DFT results

amorphous InGaZnO$_4$ with a low mass density of 4.75 g cm⁻³, O atom (neighbours Ga at 1.92 Å (which has 4 O), In at 2.16 Å (5 O), In at 2.26 Å (5 O), In at 2.49 Å (5 O); 2.73 Å from the defect) at an O vacancy holding one H (charge +1; as H on metal; the missing O was bonded to 2 In, 1 Ga and 1 Zn; nearest metals Ga at 2.0 Å, In at 2.0 Å, In at 2.5 Å, Zn at 2.8 Å and Zn at 3.5 Å) by HSE06 on r2SCAN geometries (remark: such values missed their lab check; a learned potential made the glass) -> quadrupole coupling C_Q of ¹⁷O 2.80 MHz, field-gradient asymmetry η 0.70
amorphous In-Ga-Zn oxide (In:Ga:Zn = 3:1:1), O atom (bonded to 1 In, 1 Ga and 1 Zn; 2.44 Å from the defect) at an O vacancy (charge +2; the missing O was bonded to 2 In, 1 Ga and 1 Zn; nearest metals Zn at 2.1 Å, In at 2.4 Å, Ga at 2.5 Å, In at 2.7 Å and Zn at 3.3 Å) by HSE06 on r2SCAN geometries (remark: such values missed their lab check; a learned potential made the glass; includes a lasting rearrangement of the glass) -> quadrupole coupling C_Q of ¹⁷O 4.91 MHz
non-crystalline In–Ga–Zn oxide with [In]:[Ga]:[Zn] = 5:1:3, O atom (bonded to 1 In and 3 Zn; 3.77 Å from the defect) at an O vacancy holding one H (charge +1; as H on metal; the missing O was bonded to 2 In, 1 Ga and 1 Zn; nearest metals Ga at 2.0 Å, In at 2.3 Å, In at 2.5 Å, Zn at 2.5 Å and In at 3.4 Å) by LAK on r2SCAN geometries (remark: such values missed their lab check; a learned potential made the glass) -> quadrupole coupling C_Q of ¹⁷O 3.16 MHz
non-crystalline In–Ga–Zn oxide with [In]:[Ga]:[Zn] = 2:1:1, O atom (bonded to 2 In, 1 Ga and 1 Zn at 1.91 to 2.19 Å), defect-free, quenched sample 5 by r²SCAN (remark: such values missed their lab check; a learned potential made the glass) -> quadrupole coupling C_Q of ¹⁷O 1.90 MHz, field-gradient asymmetry η 0.12
non-crystalline In–Ga–Zn oxide with [In]:[Ga]:[Zn] = 1:4:1, O atom (bonded to 1 In, 1 Ga and 1 Zn at 1.84 to 2.07 Å) (the higher in coupling of 2 such), defect-free, quenched sample 1 by r2SCAN with semicore states (remark: such values missed their lab check; a learned potential made the glass; the sign means little, as η is near 1) -> quadrupole coupling C_Q of ¹⁷O 4.72 MHz
non-crystalline In–Ga–Zn oxide with [In]:[Ga]:[Zn] = 2:2:1, O atom (bonded to 1 In, 1 Ga and 1 Zn at 1.80 to 2.05 Å), defect-free, quenched sample 3 by HSE06 on r2SCAN geometries (remark: such values missed their lab check; a learned potential made the glass) -> quadrupole coupling C_Q of ¹⁷O 5.57 MHz
amorphous indium zinc oxide with an atomic In:Zn ratio of 1:1, O atom (bonded to 3 In and 1 Zn; 3.74 Å from the defect) at an O vacancy (charge 0; the missing O was bonded to 2 In and 3 Zn; nearest metals Zn at 1.7 Å, In at 2.0 Å, Zn at 2.2 Å, Zn at 2.6 Å and In at 2.6 Å) by HSE06 on r2SCAN geometries (remark: such values missed their lab check; a learned potential made the glass; the sign means little, as η is near 1) -> quadrupole coupling C_Q of ¹⁷O 2.42 MHz